Computed values

With HISS, we obtain for the (010) surface of CoNi2Te2 (Ibam) (5.2 Å film) a calculated band gap of 0.0 eV.

Calculations on the (001) surface of FrRb2TaTe4 (I-42m) (9.2 Å film) with HSE yield a calculated band gap of 2.1 eV.

With GW (G₀W₀@r2SCAN), we obtain for Mg2SbAsTe4Br2 (Cm) a calculated band gap of 1.8 eV.

Calculations on Ba<sub>2</sub>RhH<sub>5</sub> (I4mm) with PBEsol+DMFT yield a calculated band gap of 0.4 eV.